We ran hybrid DFT (HSE06) on the (100) surface of cesium sodium copper sulfide (CsNa₂CuS₂) (space group I4/mmm, tetragonal) (d_slab = 9.9 Å) and found that its conduction band minimum below the vacuum level is 1.85 eV.
We ran vdW-DF-cx on Cl substituting for As (8-fold site) in WAs2 (space group C2/m) (1 in 24) and found that its electronic DOS in a window of about ±0.4 eV centered on the Fermi energy is 0.413 states/eV per atom.
We ran PET-MAD-S 1.6 (machine-learned potential) on a Te_Sb center in Al₅GaAs₅Sb (space group P3m1, trigonal) (substituted fraction x = 1/4) and found that its substitution energy is -0.58 eV.
We ran r2SCAN-L on an As_S center in TiHf₂SSe₅ (space group P3m1, trigonal) (substituted fraction x = 1/4) (remark: doubtful: it includes the strain energy of another functional's geometry) and found that its substitution energy is 2.66 eV.
We ran DFT (r2SCAN) on a neutral Xeᵢ center in ScYCSe (space group R3m, rhombohedral) (64-atom supercell) and found that its displacement d_max of the most displaced host atom is 3.241 angstrom.
We ran DFT-PBEsol on an As_S center (site 1 of 2) in zirconium sulfide (ZrS₂) (space group P6₃mc, hexagonal) (substituted fraction x = 1/16) (remark: doubtful) and found that its total spin magnetic moment of the cell is 0.219 μ_B and its maximum site-projected spin moment is 0.035 μ_B.
We ran hybrid DFT (HSE06) on Si substituting for Mg in NiAs-type MgTe (space group P63/mmc) (6.25% Si) and found that its computed widest band gap in the vicinity of the Fermi level is 1.335 eV and its computed gap between the highest occupied and lowest unoccupied levels is 1.335 eV. As measured, undoped MgTe (zincblende, F-43m) has a band gap of 3.4 eV (direct, low temperature).
We ran BEEF-vdW on a neutral Cu_Zn center (site 1 of 3) in intermetallic TaCu₄Zn₅ (space group P4/mmm, tetragonal) (40-atom host supercell, chemical potentials taken from the elemental phases) (remark: doubtful: it includes the strain energy of another functional's geometry) and found that its defect formation enthalpy ΔH_f is 0.03 eV.
When intermetallic La₅PtZn₄ (space group P4/mmm, tetragonal) is calculated with vdW-DF2 (remark: doubtful: it includes the strain energy of another functional's geometry), the E_f is -0.56 eV atom⁻¹.
When a neutral Va_Mg center in intermetallic MgPtAu₆ (space group C2/m, monoclinic) (32-atom host supercell, chemical potentials taken from the elemental phases) is calculated with DFT-PBEsol, the defect formation enthalpy ΔH_f is 2.83 eV.
When Zr2Pd3Te10 (space group P-1) is calculated with MS-B86bl, the electronic DOS in a window of about ±0.4 eV centered on the Fermi energy is 0.463 states/eV per atom.
When a (100) slab of titanium tungsten boride (Ti₂WB₂) (around 9 Å in thickness, indices relative to the ordered structure's axes, outermost Ti exchanged for Sc) is calculated with hybrid DFT (HSE06), the work function Φ is 3.47 eV.
We ran evGW@r2SCAN on a P_Mg center in rock-salt MgSe (space group Fm-3m, cubic) (substituted fraction x = 1/16) and found that its computed gap between the highest occupied and lowest unoccupied levels is 1.490 eV.
We ran DFT (r2SCAN) on the (10-10) surface of ZrNiAuAl (space group P-3m1) (7.4 Å film) and found that its work function Φ is 3.96 eV.
We ran PBEsol+DMFT on the (100) surface of scandium nickel phosphide (ScNi₂P₂) (space group I4/mmm, tetragonal) (d_slab = 3.7 Å) and found that its largest persistent d-electron local moment in the paramagnet is 0.066 μ_B, its maximum instantaneous local moment of a d shell is 0.962 μ_B and its quasiparticle mass renormalization is 1.148.
When a 2D sheet of tungsten tin sulfide (WSnS₄) (space group Pmmn, orthorhombic) (2 monolayers) is calculated with r2SCAN+rVV10, the work function Φ is 6.07 eV.
We ran SevenNet-0+D3(BJ) (machine-learned potential) on the (11-20) surface of yttrium lutetium oxide (YLuO₃) (space group R3c, rhombohedral) (d_slab = 8.5 Å) and found that its surface formation energy is 1.53 J/m^2.
We ran hybrid DFT (HSE06) on the (101) surface of titanium zinc antimonide (Ti₅ZnSb₂) (space group I4/mcm, tetragonal) (d_slab = 6.9 Å) and found that its work function Φ is 3.71 eV.
We ran hybrid DFT (HSE06) on a neutral Hᵢ center in Ba₄Se₂IBr (space group P2/m, monoclinic) (32-atom host supercell, chemical potentials taken from the elemental phases) (remark: doubtful: it includes the strain energy of another functional's geometry) and found that its defect formation enthalpy ΔH_f is -0.58 eV.
We ran PET-OMat-S (machine-learned potential) on a Mn_B center in Mg₃BN₃ (space group P4/mmm, tetragonal) (substituted fraction x = 1/8) and found that its substitution energy is 3.24 eV.
When W substituting for Ta in Zr3Ta2C5 (space group C2/m) (1 in 6) is calculated with hybrid DFT (HSE06), the electronic DOS in a window of about ±0.4 eV centered on the Fermi energy is 0.226 states/eV per atom.
We ran DFT (r2SCAN) on a neutral Cl vacancy (site 1 of 2) in KNaSn2Cl6 (space group R3) (30-atom cell) and found that its average outward relaxation of the first-neighbor shell around the defect is -0.239 angstrom and its displacement d_max of the most displaced host atom is 0.652 angstrom.
We ran DFT-PBEsol on Te substituting for P (site 2 of 6) in WMo3P6As2 (space group Cm) (1 in 18) and found that its substitution energy is 2.43 eV.
When a Hf_Sn center in niobium vanadium tin sulfide (NbV₂Sn₂S₁₀) (space group P-3m1, trigonal) (substituted fraction x = 1/6) is calculated with r2SCAN+D3(BJ), the a-axis length is 3.464 angstrom, the c is 29.03 angstrom, the average distance from the dopant site to its 6 nearest neighbors is 2.522 angstrom and the ΔV_atom/V_atom is -0.043 %.